Calculated properties

We ran MACE-MPA-0 (machine-learned potential) on CsRb3Ag2PAs [Pm] and found that its isotropic aggregate VS is 1.365 km/s and its θD from elastic constants is 140.5 K. When a (100) slab of Au₆AgIn₂ [P4₂/mnm, No. 136] (17.8 Å thin film) is calculated with GGA-PBEsol, the surface energy σ is 1.10 J/m^2. As measured, Ca (fcc, Fm-3m) has a work function of 2.9 eV. We ran optB86b-vdW on a (0001) slab of hcp calcium (9.6 Å thin film) and found that its work function Φ is 3.12 eV. We ran GGA-PBEsol on a (110) slab of zirconium titanate [I4₁md, No. 109] (9.4 Å thin film) and found that its surface energy σ is 0.92 J/m^2. When a (100) slab of iridium monoboride [P4/nmm, No. 129] (8.5 Å thin film) is calculated with r²SCAN, the surface energy σ is 2.42 J/m^2. When a (10-11) slab of Ta₇Cr₆ (≈8-Å-thick layer) is calculated with WC, the DOS near EF (about ±0.2 eV) is 1.164 states/eV per atom. When a Nb(Ga) center in Heusler Co₂MnGa (site fraction 1/8) is calculated with GGA-PBEsol, the energy of substitution is 0.64 eV. We ran HSE on a neutral V(Sc) center in ScTaAl₄ [F-43m, No. 216] (relative to the pure elements, supercell of 24 atoms) (remark: doubtful: it includes the strain energy of another functional's geometry) and found that its formation energy E_f is 3.86 eV. When the (11-20) surface of In5N3P2 [R3m] (5.6 Å film) is calculated with GGA-PBEsol, the CBM depth below vacuum is 4.59 eV. When the (010) surface of Sc2MnC2 [C2/m] (9.3 Å film) is calculated with r²SCAN, the average distance from each atom to its closest neighbor is 1.992 Å, the film thickness (nucleus to nucleus) is 7.116 Å and the smallest interatomic separation is 1.793 Å. When the (001) surface of HgP2 [P43212] (9.8 Å film) is calculated with HISS, the calculated smallest direct gap is 2.301 eV. We ran r²SCAN on Y₂Fe₂CSi₂ [C2/m, No. 12] and found that its DOS near EF (about ±0.4 eV) is 0.440 states/eV per atom, its Hill-averaged shear modulus GH is 87.65 GPa, its VRH Young's modulus is 215.2 GPa, its isotropic Poisson ratio (VRH) is 0.228, its speed of sound (longitudinal, polycrystalline) is 6.696 km/s and its isotropic aggregate VS is 3.976 km/s. We ran SevenNet-l3i5 (machine-learned potential) on NiAu2CuSn2 [Immm] and found that its V/N is 18.4 Å³ per atom. When the (110) surface of Hf3Sb [I-4] (15.7 Å film) is calculated with r²SCAN, the average distance from each atom to its closest neighbor is 2.873 Å, the film thickness (nucleus to nucleus) is 13.88 Å and the smallest interatomic separation is 2.822 Å. We ran LDA on CuAl2-type dichromium boride and found that its DOS near EF (about ±0.4 eV) is 0.839 states/eV per atom. When a (11-20) slab of MgPb₃S₂Se₂ [R3m, No. 160] (4.1 Å thin film) is calculated with GGA-PBEsol, the surface energy σ is 0.26 J/m^2.